α-Al2O3 (space group R-3c), nearest-neighbor v_Al–Hf_Al pair, defect charge -3, electron spin 1/2, point symmetry ~C1; HSE06; total aluminum spin population: 0.04 electrons; total hafnium spin population: 0.67 electrons; total oxygen spin population: 0.29 electrons
wurtzite AlN (space group P6_3mc), nearest-neighbor Y_Al–Li_Al pair, q = -1, S = 1/2, approximate Cs symmetry; r2SCAN on HSE06 geometries; total aluminum spin population: 0.01 electrons; total lithium spin population: 0.01 electrons; total nitrogen spin population: 0.96 electrons; total yttrium spin population: 0.02 electrons